Simulation summary

1. TaVMoC2 [R3m], neutral Mo-on-V antisite, 35-atom cell: r²SCAN mean radial shift ⟨Δr⟩ of the defect's first neighbours (negative if inward) 0.043 Å, maximum host-atom displacement Δr_max 0.047 Å
2. rhombohedral Ga3B2P5 [R3m, rhombohedral], neutral boron monovacancy (V_B) (site 2 of 2), calculated in a cell of 30 atoms: r²SCAN mean radial shift ⟨Δr⟩ of the defect's first neighbours (negative if inward) -0.241 Å, maximum host-atom displacement Δr_max 1.589 Å
3. triclinic In7P6As [P1, triclinic], neutral phosphorus-on-indium antisite (P_In) (site 1 of 7), calculated in a cell of 28 atoms: GGA-PBEsol mean radial shift ⟨Δr⟩ of the defect's first neighbours (negative if inward) -0.136 Å, maximum host-atom displacement Δr_max 0.179 Å
4. TaNb2WSe8 [Pmm2], neutral Se-on-Ta antisite, 48-atom cell: r2SCAN+D3(BJ) mean radial shift ⟨Δr⟩ of the defect's first neighbours (negative if inward) 0.176 Å, maximum host-atom displacement Δr_max 0.242 Å
5. tetragonal Be4NaAs3 [P4/mmm, tetragonal], neutral beryllium monovacancy (V_Be), calculated in a cell of 64 atoms: r²SCAN mean radial shift ⟨Δr⟩ of the defect's first neighbours (negative if inward) -0.026 Å, maximum host-atom displacement Δr_max 0.176 Å
6. tetragonal Co2MnGe [P4/mmm, tetragonal], neutral germanium-on-cobalt antisite (Ge_Co), calculated in a cell of 32 atoms: r²SCAN mean radial shift ⟨Δr⟩ of the defect's first neighbours (negative if inward) 0.036 Å, maximum host-atom displacement Δr_max 0.166 Å
7. monoclinic Ga2In3Y3N8 [Pm, monoclinic], neutral nitrogen monovacancy (V_N) (site 5 of 8), calculated in a cell of 32 atoms: r²SCAN mean radial shift ⟨Δr⟩ of the defect's first neighbours (negative if inward) -0.053 Å, maximum host-atom displacement Δr_max 0.138 Å
8. Zn8S4Se3Te [Pmm2], neutral S-on-Se antisite (site 2 of 2), 32-atom cell: r²SCAN mean radial shift ⟨Δr⟩ of the defect's first neighbours (negative if inward) -0.084 Å, maximum host-atom displacement Δr_max 0.089 Å
9. tetragonal Fe2Nb2Y [I4/mmm, tetragonal], neutral niobium-on-iron antisite (Nb_Fe), calculated in a cell of 25 atoms: r²SCAN mean radial shift ⟨Δr⟩ of the defect's first neighbours (negative if inward) 0.138 Å, maximum host-atom displacement Δr_max 0.325 Å
10. tetragonal Co2RhNb2 [P4/mbm, tetragonal], neutral cobalt monovacancy (V_Co), calculated in a cell of 30 atoms: r²SCAN mean radial shift ⟨Δr⟩ of the defect's first neighbours (negative if inward) -0.054 Å, maximum host-atom displacement Δr_max 0.159 Å
11. Ba2LaFe3O9 [P-3m1], neutral Fe vacancy (site 1 of 2), 45-atom cell: r²SCAN mean radial shift ⟨Δr⟩ of the defect's first neighbours (negative if inward) 0.240 Å, maximum host-atom displacement Δr_max 0.242 Å
12. monoclinic NiIrCa [C2/m, monoclinic], neutral calcium monovacancy (V_Ca), calculated in a cell of 36 atoms: r²SCAN mean radial shift ⟨Δr⟩ of the defect's first neighbours (negative if inward) -0.036 Å, maximum host-atom displacement Δr_max 0.363 Å
13. Mn2Ni [Pnma], neutral Mn-on-Ni antisite, 24-atom cell: GGA-PBEsol (remark: doubtful) mean radial shift ⟨Δr⟩ of the defect's first neighbours (negative if inward) -0.003 Å, maximum host-atom displacement Δr_max 0.032 Å
14. cubic TlSc3B [Pm-3m, cubic], neutral scandium monovacancy (V_Sc), calculated in a cell of 35 atoms: r²SCAN mean radial shift ⟨Δr⟩ of the defect's first neighbours (negative if inward) 0.100 Å, maximum host-atom displacement Δr_max 0.217 Å
15. Cu4InSb [F-43m], neutral Sb-on-Cu antisite, 24-atom cell: r²SCAN mean radial shift ⟨Δr⟩ of the defect's first neighbours (negative if inward) 0.088 Å, maximum host-atom displacement Δr_max 0.238 Å
16. orthorhombic GaZr4C2 [Cmcm, orthorhombic], neutral zirconium monovacancy (V_Zr) (4-fold site), calculated in a cell of 42 atoms: r²SCAN mean radial shift ⟨Δr⟩ of the defect's first neighbours (negative if inward) 0.192 Å, maximum host-atom displacement Δr_max 0.194 Å
17. orthorhombic Bi3Pt2Mg8 [Cmmm, orthorhombic], neutral magnesium-on-platinum antisite (Mg_Pt), calculated in a cell of 26 atoms: r²SCAN mean radial shift ⟨Δr⟩ of the defect's first neighbours (negative if inward) 0.269 Å, maximum host-atom displacement Δr_max 0.540 Å
18. inverse Heusler CoMn2Sb, neutral antimony monovacancy (V_Sb), calculated in a cell of 32 atoms: r²SCAN (remark: doubtful: the cell may not be fully relaxed) mean radial shift ⟨Δr⟩ of the defect's first neighbours (negative if inward) -0.462 Å, maximum host-atom displacement Δr_max 0.967 Å
19. monoclinic Sc4PAsBi2 [P2/m, monoclinic], neutral scandium monovacancy (V_Sc) (next to 2 As, 3 Bi and 1 P), calculated in a cell of 32 atoms: r²SCAN mean radial shift ⟨Δr⟩ of the defect's first neighbours (negative if inward) -0.055 Å, maximum host-atom displacement Δr_max 0.227 Å
20. tetragonal RuNiLaGe2 [I-4m2, tetragonal], neutral germanium-on-nickel antisite (Ge_Ni), calculated in a cell of 25 atoms: r²SCAN mean radial shift ⟨Δr⟩ of the defect's first neighbours (negative if inward) 0.222 Å, maximum host-atom displacement Δr_max 0.239 Å
21. orthorhombic SnHgSe [Cmme, orthorhombic], neutral tin monovacancy (V_Sn), calculated in a cell of 24 atoms: rev-vdW-DF2 mean radial shift ⟨Δr⟩ of the defect's first neighbours (negative if inward) -0.028 Å, maximum host-atom displacement Δr_max 0.211 Å
22. rhombohedral In2TeSe [R-3m, rhombohedral], neutral tellurium-on-indium antisite (Te_In), calculated in a cell of 28 atoms: r²SCAN mean radial shift ⟨Δr⟩ of the defect's first neighbours (negative if inward) 0.132 Å, maximum host-atom displacement Δr_max 0.191 Å
23. cubic Pd12W [Im-3, cubic], neutral tungsten-on-palladium antisite (W_Pd), calculated in a cell of 26 atoms: r²SCAN mean radial shift ⟨Δr⟩ of the defect's first neighbours (negative if inward) -0.037 Å, maximum host-atom displacement Δr_max 0.095 Å
24. tetragonal AuPtSr2N [P4/mmm, tetragonal], neutral gold monovacancy (V_Au), calculated in a cell of 30 atoms: r²SCAN mean radial shift ⟨Δr⟩ of the defect's first neighbours (negative if inward) 0.017 Å, maximum host-atom displacement Δr_max 0.031 Å
25. orthorhombic Ga5In3P8 [Amm2, orthorhombic], neutral gallium monovacancy (V_Ga) (site 2 of 3), calculated in a cell of 32 atoms: r²SCAN mean radial shift ⟨Δr⟩ of the defect's first neighbours (negative if inward) -0.124 Å, maximum host-atom displacement Δr_max 0.273 Å
26. CdZn2Se3 [I-4m2], neutral Cd vacancy, 30-atom cell: r²SCAN mean radial shift ⟨Δr⟩ of the defect's first neighbours (negative if inward) -0.205 Å, maximum host-atom displacement Δr_max 0.227 Å
27. monoclinic NbTaY6O14 [C2/m, monoclinic], neutral yttrium monovacancy (V_Y) (site 3 of 3), calculated in a cell of 44 atoms: HSE mean radial shift ⟨Δr⟩ of the defect's first neighbours (negative if inward) 0.208 Å, maximum host-atom displacement Δr_max 0.367 Å
28. monoclinic Ni2LaGeN [C2/c, monoclinic], neutral nitrogen monovacancy (V_N), calculated in a cell of 30 atoms: r²SCAN mean radial shift ⟨Δr⟩ of the defect's first neighbours (negative if inward) 0.330 Å, maximum host-atom displacement Δr_max 0.331 Å
29. cubic FeRu2Ta [Fm-3m, cubic], neutral ruthenium-on-tantalum antisite (Ru_Ta), calculated in a cell of 32 atoms: r²SCAN mean radial shift ⟨Δr⟩ of the defect's first neighbours (negative if inward) -0.013 Å, maximum host-atom displacement Δr_max 0.017 Å
30. Sc2Bi3SbTe9 [P1], neutral Te vacancy (site 6 of 9), 30-atom cell: r2SCAN+D3(BJ) mean radial shift ⟨Δr⟩ of the defect's first neighbours (negative if inward) -0.062 Å, maximum host-atom displacement Δr_max 0.292 Å
31. tetragonal Ga2CuSc2 [P4/mbm, tetragonal], neutral scandium-on-gallium antisite (Sc_Ga), calculated in a cell of 30 atoms: r²SCAN mean radial shift ⟨Δr⟩ of the defect's first neighbours (negative if inward) 0.099 Å, maximum host-atom displacement Δr_max 0.272 Å
32. orthorhombic AlTi3C [Cmcm, orthorhombic], neutral aluminum monovacancy (V_Al), calculated in a cell of 30 atoms: r²SCAN mean radial shift ⟨Δr⟩ of the defect's first neighbours (negative if inward) 0.005 Å, maximum host-atom displacement Δr_max 0.058 Å